{"formula": "CaZr2Ir2", "sg": "I4/mmm", "case": "(114) surface", "xc": "DFT-r2SCAN", "E_surf [J/m2]": 1.2}